Computed values

When FeRhPdGa (F-43m) is calculated with PBEsol+SOC, the density of states within about 0.2 eV of the Fermi level is 0.991 states/eV per atom, the largest spin moment on one atom is 3.023 μB and the largest orbital moment on one atom, in size is 0.084 μB. We ran r2SCAN on Co3 Hf2 Ni4 (C2/m) (-2.4% biaxial strain in the (010) plane) and found that its density of states within about 0.2 eV of the Fermi level is 0.703 states/eV per atom, its spin polarisation near the Fermi level is -33.66 %, its largest spin moment on one atom is 1.542 μB, its energy relative to the unstrained cell is 15.68 meV/atom and its mean in-plane stress, positive in tension is -8.278 GPa. We ran HISS on Al1 Ni2 V1 (P4/mmm) (+1% biaxial strain in the (001) plane) and found that its density of states within about 0.2 eV of the Fermi level is 0.498 states/eV per atom, its mean Fermi velocity is 4.253 10⁵ m/s, its energy relative to the unstrained cell is 2.200 meV/atom and its mean in-plane stress, positive in tension is 3.158 GPa. We ran HSE06 on C1 Co1 Fe2 Y1 (P4/mmm) and found that its density of states within about 0.2 eV of the Fermi level is 0.322 states/eV per atom, its spin polarisation near the Fermi level is -78.97 % and its largest spin moment on one atom is 2.761 μB.